Simulation summary

- CaMo3O(PO4)3 (space group P21/m): r2SCAN+U ratio of bulk to shear moduli (K/G) 2.06, speed of longitudinal sound waves 5.76 km s⁻¹, S-wave velocity V_S 3.13 km s⁻¹, Debye-averaged speed of sound 3.49 km s⁻¹, θ_D 442 K, minimum lattice contribution to the thermal conductivity 1.2 W/(m K)
- CaLaNi2P2 (space group P-3m1): DFT (r2SCAN) (remark: metallic, and in good metals electrons carry most of the heat) ratio of bulk to shear moduli (K/G) 1.96, speed of longitudinal sound waves 5.61 km s⁻¹, S-wave velocity V_S 3.09 km s⁻¹, Debye-averaged speed of sound 3.44 km s⁻¹, θ_D 388 K, minimum lattice contribution to the thermal conductivity 0.94 W/(m K)
- Pd9AuIn2 (space group P4/mmm): DFT (r2SCAN) (remark: metallic, and in good metals electrons carry most of the heat) ratio of bulk to shear moduli (K/G) 4.21, speed of longitudinal sound waves 4.25 km s⁻¹, S-wave velocity V_S 1.81 km s⁻¹, Debye-averaged speed of sound 2.04 km s⁻¹, θ_D 242 K, minimum lattice contribution to the thermal conductivity 0.69 W/(m K)
- Sc10As3Se3 (space group P-62m): DFT (r2SCAN) (remark: metallic, and in good metals electrons carry most of the heat) ratio of bulk to shear moduli (K/G) 1.69, speed of longitudinal sound waves 5.76 km s⁻¹, S-wave velocity V_S 3.31 km s⁻¹, Debye-averaged speed of sound 3.68 km s⁻¹, θ_D 408 K, minimum lattice contribution to the thermal conductivity 0.96 W/(m K)